DFT results

Calculations on orthorhombic ordered MnSe₀.₇₅Te₀.₂₅ in Pmm2 (under uniaxial strain of -2.4% in the [100] direction) with optB88-vdW+U yield a magnetization M of 0.00 μ_B/atom.
With BLYP, we obtain for LaYAl2O6 in P4/mmm (remark: doubtful) a hole effective mass (harmonic mean over directions) of 0.892 m₀.